{"compound": "SiCl3", "space_group": "C2/m", "system": "applied [010]–[100] shear of +6.75%", "method": "r2SCAN+D3(BJ)", "average nearest-neighbor distance [Å]": 2.029, "smallest first-neighbour distance of chlorine [Å]": 2.027, "longest Cl–neighbour distance in the first coordination sphere [Å]": 2.031}
{"compound": "ordered Ta0.5Nb0.5C", "space_group": "P-6m2", "system": "pressure: 3 GPa", "method": "PBEsol", "remark": "doubtful", "DOS at the Fermi level [states/eV per atom]": 0.397, "mean Fermi velocity ⟨vF⟩ [10⁵ m/s]": 4.445}
{"compound": "TiOs", "space_group": "Pm-3m", "system": "with the lattice vectors of HfOs", "method": "PBE", "remark": "without LO-TO splitting", "highest-frequency Γ mode without LO–TO splitting [cm-1]": 132}
{"compound": "TaWMo2Se8", "space_group": "Pmm2", "method": "GFN1-xTB (tight binding)", "bulk modulus K [GPa]": 51}
{"compound": "Ti4NbN5", "space_group": "R-3m", "method": "PET-OMat-S (machine-learned potential)", "lowest zone-centre optic mode frequency (negative when imaginary) [cm-1]": 114.3}
{"compound": "Al2InGaSe6", "space_group": "R3", "system": "at 6 GPa", "method": "r2SCAN+rVV10", "volume [Å³ per atom]": 20.5}
{"compound": "WReSTe3", "space_group": "P3m1", "method": "r2SCAN+rVV10", "density of electronic states g(E) within roughly 0.2 eV on either side of the Fermi level [states/eV per atom]": 0.418}
{"compound": "CuIn2GeO6", "space_group": "P-6m2", "system": "+2.4% equibiaxial strain in (0001), other strain components zero", "method": "r2SCAN", "net spin moment [Bohr magnetons per atom]": 0.12}